Computed values

Compound, Space group, Case, Theory, Remark, Result
TiIrCuAl6, P4mm, -, HSE, -, D(E) averaged from about 0.4 eV below to about 0.4 eV above EF 0.336 states/eV per atom
Fe4Co3PtNi2(110) slab, #99, 4.0 Å slab, GGA-PBEsol, -, work function φ 4.99 eV
SnGe4C, #119, -, r²SCAN-L, -, D(E) averaged from about 0.4 eV below to about 0.4 eV above EF 0.196 states/eV per atom
InGaAsSb, #17, -, HSE, -, calculated HOMO-LUMO gap 0.159 eV
B19 NbPt, -, -, PET-OMat-S (machine-learned potential), -, cell volume per atom 16.6 Å^3/atom
Ba2SeS3, #1, -, GGA-PBEsol, -, isotropic aggregate VP 3.648 km s⁻¹; polycrystalline transverse sound velocity 1.765 km s⁻¹; θD from elastic constants 191.8 K
BaCu4O4, #125, -, r²SCAN, -, D(E) averaged from about 0.4 eV below to about 0.4 eV above EF 0.590 states/eV per atom; spin polarisation near the Fermi level -37.70 %; largest local spin magnetic moment μ_spin 0.378 Bohr magnetons
Ba4HfRu3O12, #166, -, r²SCAN, -, D(E) averaged from about 0.4 eV below to about 0.4 eV above EF 0.301 states/eV per atom; spin polarisation near the Fermi level -57.23 %; largest local spin magnetic moment μ_spin 1.174 Bohr magnetons
Fe4PtPd, F-43m, "Mn substituting for Fe, 1 in 16", HSE, doubtful, substitution energy 0.35 eV
CoCrAs2, Pmn21, "(100) surface, 6.9 Å film", GGA-PBEsol, -, surface energy per unit area 1.65 J m⁻²
Zr6SnBi2, P-62m, "(10-10) surface, 20.0 Å film", AM05, -, work function φ 3.13 eV
Ru2CuAl3, -, "(010) thin film, ~12 Å thick ({110} of the parent cubic lattice), outermost Ru replaced by W", rMS-RPBEl, -, work function φ 4.52 eV
Hf4Rh3Zn, I4/mmm, "(100) surface, 11.6 Å film", r²SCAN, "doubtful: the cells may differ in a second way, such as a distortion that only some of them made, so their differences needn't come from the stated change", work function φ 4.14 eV
Ca2La4As3N2, #139, "neutral antisite La on the Ca sublattice (La_Ca), 33-atom simulation cell, with respect to the elemental phases", SevenNet-0 (machine-learned potential), -, ΔEf -0.48 eV
Hf2TaSe6, C2/m, -, r²SCAN+SOC, -, D(E) averaged from about 0.2 eV below to about 0.2 eV above EF 0.314 states/eV per atom
KNaTl2O2, #8, -, GGA-PBEsol, -, calculated smallest direct gap 1.624 eV
ErVO4, I41/a, "(001) surface, 8.3 Å film", PET-OMat-S (machine-learned potential), -, surface energy per unit area 0.64 J m⁻²
α-technetium(III) chloride, -, "Ru replacing Tc (Ru_Tc), substitution level 1/6", PBE0-1/3, -, net spin magnetisation per cell 1 Bohr magnetons
Ba3SrTa2O9, #164, -, SevenNet-l3i5 (machine-learned potential), -, elastic tensor component C44 55.55 GPa; VRH Poisson's ratio 0.255; isotropic aggregate VP 4.730 km s⁻¹; polycrystalline transverse sound velocity 2.714 km s⁻¹; θD from elastic constants 355.3 K
SrN6(010) slab, #70, 11.5 Å slab, HSE, -, electron affinity (EA) 1.58 eV
TaRu3, #166, -, r²SCAN-L, -, D(E) averaged from about 0.4 eV below to about 0.4 eV above EF 1.103 states/eV per atom
HgGaTeI, #156, "freestanding sheet, layer count 2", rVV10, -, electron effective mass 0.11 m0
L12 NbRu3, #221, -, optB86b-vdW, -, D(E) averaged from about 0.4 eV below to about 0.4 eV above EF 1.123 states/eV per atom
ZrCrAlC, #187, -, r²SCAN, -, net spin moment 0.42 μB per atom
In4PAs3, #166, -, r²SCAN, -, lattice parameter a 3.979 angstrom; unit cell dimension c 39.19 angstrom; ρ_calc 6.630 g cm⁻³; mean nearest-neighbor separation 2.802 angstrom; min. internuclear distance 2.765 angstrom
Cs2PtF4Cl2, #139, "Ba replacing Cs (Ba_Cs), substitution level 1/8", r²SCAN, -, net spin magnetisation per cell 0.934 Bohr magnetons; largest local spin magnetic moment μ_spin 0.135 Bohr magnetons
Sr3CaAg8, #5, -, PET-OMAD-S (machine-learned potential), -, modulus of rigidity (Hill average) 21.10 GPa; Young's modulus (Voigt–Reuss–Hill average) 55.36 GPa; highest Γ-point phonon frequency of the simulation cell 162.8 cm⁻¹; alloy formation enthalpy from the Imma parent compounds CaAg2 and SrAg2 3.756 meV/atom; VRH Poisson's ratio 0.312; isotropic aggregate VP 3.385 km s⁻¹
Sr3CaPd4Cu2Ge6, #8, -, r²SCAN+D3(BJ), -, D(E) averaged from about 0.4 eV below to about 0.4 eV above EF 0.494 states/eV per atom
HgZnS2, Pm, "neutral Zn-on-Hg antisite (site 3 of 3), 24-atom cell", HSE, -, calculated maximum gap around the Fermi energy 1.612 eV; calculated HOMO-LUMO gap 1.612 eV
V4Co5Sb5, I-4, "Hf substituting for V, 1 in 8", r²SCAN, -, substitution energy -0.28 eV
Ag3Te2, #113, -, DFT-LDA, -, D(E) averaged from about 0.2 eV below to about 0.2 eV above EF 0.723 states/eV per atom
AuCu2, I4/mmm, "(110) surface, 6.5 Å film", HSE, doubtful, work function φ 4.80 eV